Simulation summary

an O vacancy plus H close to the interface between Al₂O₃ and the (0001) face of GaN (N-face (0001̄) GaN/a-Al₂O₃ interface 2, 1.1 Å into the Al₂O₃) was studied in r²SCAN (remark: one site in one model; the defect moves or rebonds away from this site; a lower structure may be missing; the passivant doesn't stay bonded at the defect; its depth differs with its charge; not checked against measurements), where its binding energy of H in the p-type limit (E_F at the GaN VBM, free-atom reference, positive if bound) equals 2.74 eV and its H binding energy E_b (free-atom reference, positive if bound, E_F at GaN midgap) equals 1.56 eV.

Within r²SCAN, Ti on Si's site with added H near the interface of nitrided SiO2 on the polar faces of 4H-SiC (3.1 Å from interface 1 into the 4H-SiC, Si-face (0001) 4H-SiC in contact with nitrided SiO₂) (remark: one site in one model; its depth differs with its charge; not checked against measurements) is found to have a H binding energy at fixed charge state q = 0 (free-atom reference, positive = bound) of 1.93 eV, a H binding energy at fixed charge state q = -1 (free-atom reference, positive = bound) of 3.52 eV, a H binding energy E_b (vs. free atom, positive = bound, E_F at the 4H-SiC VBM) of 3.00 eV, a H binding energy E_b (free-atom reference, positive if bound, E_F at 4H-SiC midgap) of 2.31 eV and a binding energy relative to an isolated H atom with the Fermi level at the conduction band minimum of 4H-SiC (positive = bound) of 3.52 eV.

a V_O–H pair near the orthorhombic Hf₀.₅Zr₀.₅O₂(100)/amorphous SiO₂ heterointerface (1.8 Å deep in the o-phase Hf₀.₅Zr₀.₅O₂, relative to interface 2) was studied in HSE (remark: one site in one model; the passivant doesn't stay bonded at the defect; its depth differs with its charge; not checked against measurements), where its H binding energy at fixed charge state q = +2 (free-atom reference, positive = bound) equals 2.39 eV, its binding energy (positive if bound) relative to a free H atom (Fermi level at the VBM of orthorhombic Hf0.5Zr0.5O2) equals 5.94 eV and its binding energy (positive if bound) relative to a free H atom (Fermi level at mid-gap of orthorhombic Hf0.5Zr0.5O2) equals 3.16 eV.

Within HISS, C substituting for O, with H added, near the a-SiO₂/a-InGaZnO₄ interface (z = 1.2 Å into amorphous SiO₂, with z = 0 at interface 1) (remark: one site in one model; not checked against measurements) is found to have a H binding energy at fixed charge state q = 0 (free-atom reference, positive = bound) of 4.27 eV and a H binding energy at fixed charge state q = -1 (free-atom reference, positive = bound) of 4.55 eV.

Within HISS, N substituting for O, with H added, near the a-Al₂O₃/a-InGa₃Zn₂O₈ interface (z = 6.3 Å into amorphous InGa₃Zn₂O₈, with z = 0 at interface 1) (remark: one site in one model; includes a wider rearrangement of the stack; an unsure charge correction; not checked against measurements) is found to have a H binding energy at fixed charge state q = +3 (free-atom reference, positive = bound) of 1.76 eV.

C on O's site with added H near the interface of amorphous Al2O3 on β-Ga2O3(-201) (0.8 Å inside β-phase Ga₂O₃ from interface #1) was studied in HSE (remark: one site in one model; includes a wider rearrangement of the stack; the passivant doesn't stay bonded at the defect; an unsure charge correction; not checked against measurements), where its H binding energy at fixed charge state q = +5 (free-atom reference, positive = bound) equals 3.51 eV.

O vacancy with added H near the amorphous ZrO₂/amorphous Al₂O₃ interface (z = 0.6 Å into amorphous ZrO₂, with z = 0 at interface 1) was studied in r²SCAN (remark: one site in one model; not checked against measurements), where its H binding energy at fixed charge state q = 0 (free-atom reference, positive = bound) equals 2.85 eV and its H binding energy with E_F at the conduction band edge of a-ZrO₂ (free-atom reference, positive = bound) equals 2.85 eV.

Within HISS, an N dangling bond back-bonded to two Si with H added, near the interface of Si₃N₄ with the polar faces of Al₀.₂₅Ga₀.₇₅N (N-face (0001̄) Al₀.₂₅Ga₀.₇₅N/a-Si₃N₄ interface 2, 3.4 Å into the Si₃N₄) (remark: one site in one model; the defect moves or rebonds away from this site; its rebonding leaves an atom further out short of a bond; a lower structure may be missing; a form with H as a separate proton is probably lower; not checked against measurements) is found to have a binding energy of H in the p-type limit (E_F at the Al₀.₂₅Ga₀.₇₅N VBM, free-atom reference, positive if bound) of 2.66 eV.

Within HSE, a Ga vacancy with added H near the interface of amorphous HfO2 on amorphous InGaZnO4 (1.0 Å into the amorphous InGaZnO4 from interface 1) (remark: one site in one model; includes a wider rearrangement of the stack; not checked against measurements) is found to have a H binding energy at fixed charge state q = 0 (free-atom reference, positive = bound) of 4.19 eV and a H binding energy at fixed charge state q = -1 (free-atom reference, positive = bound) of 2.56 eV.

Within HSE, (V_O + H) near the interface of amorphous SiO₂ with overlying monoclinic HfO₂(001) (z = 0.6 Å into amorphous SiO₂, with z = 0 at interface 1) (remark: one site in one model; not checked against measurements) is found to have a H binding energy at fixed charge state q = +1 (free-atom reference, positive = bound) of 3.58 eV and a H binding energy at fixed charge state q = 0 (free-atom reference, positive = bound) of 1.85 eV.

Within HISS, an As vacancy complexed with H near the interface of coherently strained In₀.₅Ga₀.₅As on InP(001) (0.8 Å from interface 1 on the In₀.₅Ga₀.₅As side) (remark: one site in one model; not checked against measurements) is found to have a H binding energy at fixed charge state q = +1 (free-atom reference, positive = bound) of 2.09 eV, a H binding energy at fixed charge state q = 0 (free-atom reference, positive = bound) of 2.92 eV, a H binding energy at fixed charge state q = -1 (free-atom reference, positive = bound) of 2.69 eV, a H binding energy at fixed charge state q = -2 (free-atom reference, positive = bound) of 2.75 eV, a H binding energy E_b (free-atom reference, positive if bound, E_F at In₀.₅Ga₀.₅As midgap) of 2.47 eV and a H binding energy E_b (free-atom reference, positive if bound, E_F at the In₀.₅Ga₀.₅As CBM) of 2.89 eV.

Within r²SCAN, P on Si's site with added H near the interface of SiO2 on Si(001) (model 3) (7.7 Å into the Si from interface 1) (remark: one site in one model; the passivant doesn't stay bonded at the defect; its depth differs with its charge; not checked against measurements) is found to have a binding energy relative to an isolated H atom with the Fermi level at the Si valence band maximum (positive = bound) of 0.98 eV.

C on Ga's site with added H near the interface of Al2O3 on cation-terminated In0.5Ga0.5As(001) (2.9 Å into the In₀.₅Ga₀.₅As from interface 1, its upper cation-terminated (001) face against Al₂O₃) was studied in HSE (remark: one site in one model; includes a wider rearrangement of the stack; not checked against measurements), where its H binding energy at fixed charge state q = +1 (free-atom reference, positive = bound) equals 2.59 eV.

Within HSE, Mg on Ga's site with added H near the interface of Si3N4 on the polar faces of GaN (5.9 Å into the GaN from interface 1, the Ga face, (0001), of GaN against Si3N4) (remark: one site in one model; not checked against measurements) is found to have a binding energy of H in the p-type limit (E_F at the GaN VBM, free-atom reference, positive if bound) of 3.95 eV, a H binding energy E_b (free-atom reference, positive if bound, E_F at GaN midgap) of 2.34 eV and a H binding energy E_b (free-atom reference, positive if bound, E_F at the GaN CBM) of 0.74 eV.

O vacancy with added H near the amorphous HfO₂/amorphous Al₂O₃ interface (z = 1.9 Å into amorphous Al₂O₃, with z = 0 at interface 1) was studied in HISS (remark: one site in one model; a lower structure may be missing; the passivant doesn't stay bonded at the defect; not checked against measurements), where its H binding energy at fixed charge state q = +2 (free-atom reference, positive = bound) equals 0.71 eV, its E_bind of H (isolated-atom reference, positive = stable against loss of the atom), E_F at the amorphous HfO₂ VBM equals 6.07 eV and its binding energy E_b referenced to an isolated H atom, positive for a bound state, for the Fermi level at the middle of the amorphous HfO₂ band gap equals 2.89 eV.

Within HSE, an N vacancy plus H close to the interface between SiO₂ and the (11̄00) face of GaN (0.5 Å from interface 1 on the GaN side) (remark: one site in one model; the passivant doesn't stay bonded at the defect; not checked against measurements) is found to have a H binding energy at fixed charge state q = -1 (free-atom reference, positive = bound) of 2.18 eV.